Simulation summary

* GaN, substitutional Fe impurity at the Ga site (Fe$_{\mathrm{Ga}}$), charge -1, spin 2, about Cs symmetry, nucleus: Ga with 4 N at 1.90 to 1.97 Å, 3.18 Å from the atom with the most spin: r²SCAN on HSE06 geometries (remark: the isotropic part lacks core polarization; in a test radical the isotropic part was over 25% off the all-electron value) ⁶⁹Ga isotropic hyperfine coupling 10.2 MHz, b(⁶⁹Ga) (axial hf term, A∥ = a + 2b) 0.75 MHz
* amorphous phase of Al$_2$O$_3$, reaction Al-O + HF → Al-F + H-O of one molecule with one Al-O bond, single reaction site picked for a low TS: breaking bond 1.85 Å, first shell of attacked Al 5 O, first shell of leaving O 3 Al, angles to the bond at leaving atom 92° and 145°: transition-state theory on r²SCAN+rVV10 (remark: not checked against measurements; a learned potential made the glass; the attacked bond doesn't fully break; no tunnelling or back reaction) base-10 logarithm of the ZPE-inclusive rate prefactor in s⁻¹ at 25 °C 12.7, base-10 logarithm of the ZPE-inclusive rate prefactor in s⁻¹ at 400 °C 12.6, base-10 logarithm of the ZPE-inclusive rate prefactor in s⁻¹ at 900 °C 12.6
* amorphous SiO$_2$ surface bearing 4.1 OH groups per nm², reaction O-H* + HfCp2Me2 → O-Hf(C5H5)2Me* + CH4 (HfCp2Me2 = bis(cyclopentadienyl)dimethylhafnium), surface cell area 1.45 nm², p = 10 Pa: transition-state theory on rev-vdW-DF2//r²SCAN+rVV10 (remark: not checked against measurements; one patch of a glass that a learned potential made; the slab has a lower form) E$_a$,des of the gaseous product at 250 °C (Arrhenius) 0.04 eV, log10(k$_{des}$/s⁻¹) of the gaseous product at 250 °C 12.2
* SiH3(NMe2) adsorbed on bare θ-TaN(0001), ending in Ta, intact molecule, surface coverage 1.12 nm^-2: r²SCAN+rVV10 (remark: the surface is metastable, as it has a lower form; at best metastable, as a reacted form is lower in r2SCAN+rVV10) d$_{min}$(Si_ads-Ta_surf) 2.58 angstrom, d$_{min}$(N_ads-Ta_surf) 2.31 angstrom, d$_{min}$(H_ads-Ta_surf) 1.88 angstrom, largest Δd(Si-H) on adsorption 0.239 angstrom, largest Δd(Si-N) on adsorption 0.131 angstrom, largest Δd(C-N) on adsorption 0.028 angstrom
* free-standing HfO$_2$ slab (parent phase: polar orthorhombic Pca21, orientation: (011), cation layers: 8), P ∥ c, Cl⁻(ads) on the P+ face and H⁺(ads) on the P− face, 1 of each per 37 Å² cell: r²SCAN+rVV10 (remark: not checked against measurements) bond length averaged over cation layer 1 counting inward from the face toward which the polarization points 2.121 angstrom, bond length averaged over cation layer 2 counting inward from the face toward which the polarization points 2.126 angstrom, bond length averaged over cation layer 3 counting inward from the face toward which the polarization points 2.134 angstrom, bond length averaged over cation layer 4 counting inward from the face toward which the polarization points 2.131 angstrom, bond length averaged over cation layer 5 counting inward from the face toward which the polarization points 2.131 angstrom, bond length averaged over cation layer 6 counting inward from the face toward which the polarization points 2.129 angstrom
* 3C-SiC (F-43m), La on C's site, charge +3, La relaxed off the site, no free-carrier scattering, 1e20 defects/cm³: HSE06 (partly with r²SCAN force constants) + T-matrix and Boltzmann transport (remark: the same calculation in r2SCAN missed its lab check on dopants that give free carriers; from a small supercell, whose images affect the defect strongly) mode-averaged phonon scattering rate at 2 THz due solely to defect-induced mass disorder 1.9 ns⁻¹, mode-averaged phonon scattering rate at 3 THz due solely to defect-induced mass disorder 17 ns⁻¹, mode-averaged phonon scattering rate at 4 THz due solely to defect-induced mass disorder 170 ns⁻¹, mode-averaged phonon scattering rate at 6 THz due solely to defect-induced mass disorder 230 ns⁻¹, mode-averaged phonon scattering rate at 8 THz due solely to defect-induced mass disorder 76 ns⁻¹, mode-averaged phonon scattering rate at 12 THz due solely to defect-induced mass disorder 75 ns⁻¹
* bare NiSi(010), in the setting Pnma, whose b is the shortest axis, N atom (bonded to 2 C and Si, and to Si of the surface) of intact adsorbed SiH3(NiPr2), coverage 0.89 per nm²: r²SCAN on r²SCAN+rVV10 geometries (remark: the thin slab distorts; the surface is metastable, as it has a lower form) Bader charge on N in the ground state -1.48 e, QTAIM charge of N in the presence of the core hole, including the hole's charge -1.31 e, change in adsorbate Bader electron population from the ground state to the core-hole state (overestimates electron transfer) 0.55
* organosilicate glass (SiCOH) with one methyl group to each Si (modelled as Si22C22O33H66), reaction Si-O + H2 → Si-H + H-O of one molecule with one Si-O bond, at one 1.63 Å bond picked for a low transition state, with the attacked Si bonded to 3 O and 1 C, and the leaving O to 2 Si at an angle of 132° to the bond: PBE0-D3(BJ) on r²SCAN+rVV10 geometries (remark: the glass is a bond-switching model) calculated electronic gap of the cell at k = 0 before the gas molecule enters 7.60 eV, calculated Γ-point band gap of the supercell in the pre-reaction complex 7.66 eV, calculated Γ-point band gap of the cell at the transition state 6.71 eV, calculated Γ-point band gap of the product supercell 7.70 eV
* the reaction MoN(CO)* → Mo(CO)* + N* on Mo/N-terminated β-Mo2N(001): harmonic transition-state theory on optB88-vdW//rev-vdW-DF2 (remark: the same calculation in rev-vdW-DF2 missed its lab check on barriers; the saddle has no imaginary mode on a rigid slab) log10 of the forward rate coefficient in s⁻¹ at 200 °C 5.2, log10 of the forward rate coefficient in s⁻¹ at 300 °C 6.5, log10 of the forward rate coefficient in s⁻¹ at 400 °C 7.4, 300 °C reverse rate constant per site at unit coverages, log10(k/s⁻¹) 7.6
* gas-phase reaction TeH(NCO) → Te + HNCO: CCSD(T)//PBE0-D3(BJ) (remark: not checked against measurements; the products need a change of spin) H$_{TS}$ − H$_{reactants}$ at 298 K, single step 166.8 kJ mol⁻¹
* gaseous GeHBr3⁻, doublet, anion of: tribromogermane: ωB97X-D3(BJ) max. bond angle Br-Ge-H 100 deg
* InGaZnO$_4$ (amorphous), O atom (bonded to 3 Ga at 1.87 to 1.93 Å), defect-free, melt-quenched sample 3: LAK on r²SCAN geometries (remark: such values missed their lab check; a learned potential made the glass) NQCC C_Q for ¹⁷O 4.86 MHz
* gaseous LaBr, name: lanthanum monobromide: binary-encounter-Bethe (BEB) theory on Hartree-Fock orbitals with an ωB97M-V threshold (remark: not checked against measurements; its ionization threshold is unsure; Hartree-Fock's electronic state may differ from DFT's; a ground state's spin is unsure; spin-contaminated) peak electron-impact TICS 12.5 Å², electron ionization (EI) cross-section peak energy 46 eV
* bare TiN(100) surface, reaction MoF6 → MoF6* (between the inhibitors) at a full inhibitor layer of aniline (bound by aniline → C6H6N* + ½ H2; 4.5 per nm²), less one molecule per cell,, 1.78 nm² surface unit cell: optB88-vdW//r²SCAN+rVV10 (remark: not checked against measurements; the adsorbed precursor is ionized, so this holds only at about one per cell; the top may be a constrained point on the way into the layer) energy barrier with respect to the adsorbed state 0.06 eV
* Cd-doped polar orthorhombic Hf$_{0.5}$Zr$_{0.5}$O$_2$ (Pca2₁) with Cd on 6.25% of cation sites and charge-compensating vacancies on 3.12% of O sites, zero external stress, single Hf$_{15}$Zr$_{15}$Cd$_2$O$_{62}$ SQS cell, concerted ferroelectric switching by O migration across the cation layers via Pbcm: LDA (remark: not checked against measurements) ΔE$_{sw}$ (switching barrier) 141.3 meV per formula unit, E$_{reversed}$ − E$_{initial}$ (dopants fixed in place) 1.3 meV per formula unit, ½ΔP on switching, c-axis component 63.0 μC/cm2
* Ti(CH3CH(CH3)O)4 adsorbed on Si-terminated C49-TiSi2(021) (axes a < c < b): rev-vdW-DF2 d$_{min}$(Ti–Si), adsorbate Ti to surface Si 3.03 angstrom, shortest bond from adsorbate Ti to surface Ti 3.21 angstrom, d$_{min}$(O–Si), adsorbate O to surface Si 1.75 angstrom, longest intra-adsorbate C-C bond length 1.52 angstrom, largest Ti-O bond length inside the adsorbate 2.10 angstrom, largest C-O bond length inside the adsorbate 1.49 angstrom